Formula & System & Functional & Remark & Result \\
\hline
clean Cu(111) & reaction [CHO2]* + Ru(tmm)(CO)3 → [CHO2]Ru(tmm)(CO)2* + CO (Ru(tmm)(CO)3 = tricarbonyl(trimethylenemethane)ruthenium) at a full inhibitor layer of HCOOH (bound by HCOOH → CHO2* + ½ H2; 6.7 per nm²), slab cell with a surface area of 1.48 nm² & r²SCAN+rVV10 & an unconfirmed saddle & Ru–O distance of the forming or breaking bond in the activated complex 2.59 angstrom; Ru–C distance of the forming or breaking bond in the activated complex 2.65 angstrom \\
bare noncrystalline Al₂O₃ & reaction Ru(tmm)(CO)3 → Ru(tmm)(CO)2* + CO (Ru(tmm)(CO)3 = tricarbonyl(trimethylenemethane)ruthenium) at a full inhibitor layer of aniline (bound by aniline → C6H6N* + H*; 2.7 per nm²), less one molecule per cell,, slab cell with a surface area of 1.11 nm² & r²SCAN+rVV10 & an unconfirmed saddle; one patch of a glass that a learned potential made & Ru–O distance of the forming or breaking bond in the activated complex 2.72 angstrom; Ru–C distance of the forming or breaking bond in the activated complex 2.74 angstrom \\
native oxide of Co metal (wurtzite CoO(0001) model, 5.7 bridging OH groups per nm²) & reaction [C4H10O3P]* + Ru(tmm)(CO)3 → [C4H10O3P]Ru(tmm)(CO)2* + CO (Ru(tmm)(CO)3 = tricarbonyl(trimethylenemethane)ruthenium) at a full inhibitor layer of butylphosphonic acid (bound by BuPO3H2 → PC4H10O3* + H*; 2.8 per nm²), slab cell with a surface area of 1.40 nm² & r²SCAN+rVV10 & an unconfirmed saddle & Ru–O distance of the forming or breaking bond in the activated complex 2.84 angstrom; Ru–C distance of the forming or breaking bond in the activated complex 2.85 angstrom \\
clean Ru(0001) & reaction Ru(acac)3 → Ru(acac)2* + acac* (Ru(acac)3 = tris(acetylacetonato)ruthenium) at a full inhibitor layer of (dimethylamino)trimethylsilane (bound by SiMe3(NMe2) → SiC5H14N* + ½ H2; 1.9 per nm²), less one molecule per cell,, slab cell with a surface area of 1.57 nm² & r²SCAN+rVV10 & - & shortest of 3 reacting Ru–O distances in the TS geometry 2.15 angstrom; reacting Ru-O distance at the transition state, longest of 3 2.39 angstrom; r‡(Ru–Ru) of the reacting pair 2.62 angstrom \\